Computed values

HSE06 hybrid DFT predicts that a neutral O vacancy (next to 1 Ag, 1 Pd and 2 Sc) in Sc3PdAg3O8 (space group C2/m) (30-atom cell, from the pure elements) (remark: doubtful: it includes the strain energy of another functional's geometry) has a defect formation energy of 1.8 eV.
PET-OMat-S (machine-learned potential) predicts that the neutral point defect v(Y) (site 2 of 5) in LaY₁₄Zr (space group P4/mmm) (32 atoms per supercell, pure elements as reference) has a defect formation energy of 1.7 eV.